Calculated properties

PBE+D3(BJ) predicts that HfZrCl8 (P2) has an average distance d$_{avg}$ from Hf to the 6 nearest atoms of 2.483 Å and an average distance d$_{avg}$ from Zr to the 6 nearest atoms of 2.499 Å.
PBEsol predicts that monoclinic cadmium hafnate (Cm) has an average distance d$_{avg}$ from Hf to the 6 nearest atoms of 2.113 Å.
PBEsol gives triclinic Hf$_2$O$_8$TiV (P$\bar{1}$) an average distance d$_{avg}$ from Hf to the 6 nearest atoms of 2.070 Å.
r2SCAN predicts that monoclinic ordered HfGe$_{0.5}$Si$_{0.5}$O$_4$ (C2/m) has an average distance d$_{avg}$ from Hf to the 6 nearest atoms of 2.054 Å.
PBEsol gives HfGe5N4O6 (Cm) an average distance d$_{avg}$ from Hf to the 6 nearest atoms of 2.107 Å and an average distance d$_{avg}$ from Ge to the 6 nearest atoms of 1.980 Å.
PBE predicts that monoclinic GeHfO$_8$TiZr (P2) has an average distance d$_{avg}$ from Hf to the 6 nearest atoms of 2.080 Å and an average distance d$_{avg}$ from Ge to the 6 nearest atoms of 1.944 Å.
r2SCAN gives orthorhombic Hf$_3$O$_8$Si (Immm) an average distance d$_{avg}$ from Hf to the 6 nearest atoms of 2.070 Å.
r2SCAN predicts that Ba2SrHf2TiO9 (Cmmm) has an average distance d$_{avg}$ from Hf to the 6 nearest atoms of 2.069 Å.
PBEsol predicts that monoclinic hafnium germanate (P2$_1$/c) has an average distance d$_{avg}$ from Hf to the 6 nearest atoms of 2.066 Å.
PBE+D3(BJ) predicts that monoclinic HfS$_4$Se$_2$Zr$_2$ (Cm) has an average distance d$_{avg}$ from Hf to the 6 nearest atoms of 2.565 Å and an average distance d$_{avg}$ from Zr to the 6 nearest atoms of 2.609 Å.
LDA gives monoclinic CHf$_2$N (C2/m) an average distance d$_{avg}$ from Hf to the 6 nearest atoms of 2.263 Å.
PBEsol predicts that orthorhombic ordered Zr$_{0.5}$Hf$_{0.25}$Ti$_{0.25}$O$_2$ (Immm) has an average distance d$_{avg}$ from Hf to the 6 nearest atoms of 2.075 Å.